Computed values

[r2SCAN+rVV10] HgAs2O6 (P-31m), elements: metals: E_form of the lowest-energy stoichiometric antisite pair = 5.98 eV
[r²SCAN] Mn6Ni16Si7 (Fm-3m), elements: metals: E_form of the lowest-energy stoichiometric antisite pair = 1.31 eV
[r²SCAN] ZrTi2Co3 (P4/mmm): E_form of the lowest-energy stoichiometric antisite pair = 0.21 eV
[r²SCAN] NaCdP (Pnma), elements: metals: E_form of the lowest-energy stoichiometric antisite pair = 1.08 eV
[r²SCAN] Tl2CdO2 (P-3m1), elements: metals: E_form of the lowest-energy stoichiometric antisite pair = 1.73 eV
[r²SCAN] KCuThS3 (Cmcm), elements: metals (remark: another defect is cheaper): E_form of the lowest-energy stoichiometric antisite pair = 2.86 eV
[r²SCAN] VNiSi (Pnma), elements: metals: E_form of the lowest-energy stoichiometric antisite pair = 1.86 eV
[r²SCAN] Y3Cu5 (Cmcm), elements: metals (remark: another defect is cheaper): E_form of the lowest-energy stoichiometric antisite pair = 2.21 eV
[r2SCAN+rVV10] Ge4SiS6 (Cc): E_form of the lowest-energy stoichiometric antisite pair = 0.94 eV
[r²SCAN] GdGa2 (P6/mmm), elements: metals (remark: another defect is cheaper): E_form of the lowest-energy stoichiometric antisite pair = 4.24 eV
[r²SCAN] Ca3Pt2 (C2/m) (remark: another defect is cheaper): E_form of the lowest-energy stoichiometric antisite pair = 1.55 eV
[r²SCAN] NbRuSi2 (Pnma), elements: metals: E_form of the lowest-energy stoichiometric antisite pair = 2.47 eV
[r²SCAN] Sm2MgGe2 (P4/mbm), elements: metals: E_form of the lowest-energy stoichiometric antisite pair = 2.24 eV
[r²SCAN] CsAg2VSe3S (P1): E_form of the lowest-energy stoichiometric antisite pair = 1.07 eV
[r²SCAN] gadolinium titanium tantalate (GdTiTaO6) (Pna21), elements: metals: E_form of the lowest-energy stoichiometric antisite pair = 0.16 eV
[r²SCAN] MgAgAs-type TiPtGe, elements: metals: E_form of the lowest-energy stoichiometric antisite pair = 3.80 eV
[r²SCAN] LaSi2 (P42/mmc) (remark: another defect is cheaper): E_form of the lowest-energy stoichiometric antisite pair = 5.02 eV
[r²SCAN] Mg2InSbO6 (R3), elements: metals: E_form of the lowest-energy stoichiometric antisite pair = 0.37 eV
[r²SCAN] Heusler Co2HfSn, elements: metals: E_form of the lowest-energy stoichiometric antisite pair = 2.53 eV
[r²SCAN] InRe3N6 (R32), elements: metals: E_form of the lowest-energy stoichiometric antisite pair = 9.41 eV
[HSE] Mg38GeO40 (P1), elements: metals: E_form of the lowest-energy stoichiometric antisite pair = 0.05 eV
[r²SCAN] K2Zn2ZrS5 (Cmc21) (remark: another defect is cheaper): E_form of the lowest-energy stoichiometric antisite pair = 1.59 eV
[r²SCAN] Ni9Si (Cmmm), elements: metals: E_form of the lowest-energy stoichiometric antisite pair = 0.16 eV
[r²SCAN] RuGe2 (C2/m): E_form of the lowest-energy stoichiometric antisite pair = 3.34 eV